First-principles data

Ir2BiSbP2 (space group P21, monoclinic)
functional: DFT-PBEsol
ΔEf: -0.50 eV/atom

ScInPbBr6 (space group P312)
functional: rSCAN
computed electronic band gap: 2.90 eV

In2Al2N3P (space group P3m1, trigonal)
functional: DFT-HSE06
remark: without LO-TO splitting
highest optical phonon frequency at Γ: 758 cm⁻¹

Hf2ZrS3Se3 (space group P3m1), at 1 GPa
functional: MACE-MPA-0+D3(BJ) (machine-learned potential)
lowest zone-centre optic mode frequency (negative when imaginary): 18.99 cm⁻¹